Computed values

AlLiK$_{2}$H$_{6}$ (No. 166) by r2SCAN → pressure coefficient of the highest-frequency mode 35.4 cm-1/GPa, γ$_{i}$ of the highest-frequency mode 0.65, lowest mode gamma of vibrations at 50 cm-1 or higher 0.26, modulus of volume elasticity 28 GPa
GdRbS$_{2}$ (No. 166) by r²SCAN+rVV10 → average on-site force constant of Rb 39 N/m, average on-site force constant of Gd 133 N/m, average on-site force constant of S 91 N/m
SnZnMgSe$_{4}$ (No. 82) by r²SCAN+rVV10 and r²SCAN → elastic modulus c$_{16}$ 1.1 GPa
CoLaC$_{2}$ (No. 9), hole-type charge carriers by HSE06 + SOC → absolute Seebeck coefficient S(T = 300 K) at doping level N = 1e+18 cm⁻³ 539 μV K⁻¹, absolute Seebeck coefficient S(T = 300 K) at doping level N = 1e+19 cm⁻³ 431 μV K⁻¹, absolute Seebeck coefficient S(T = 300 K) at doping level N = 1e+20 cm⁻³ 234 μV K⁻¹, absolute Seebeck coefficient S(T = 300 K) at doping level N = 1e+21 cm⁻³ 59 μV K⁻¹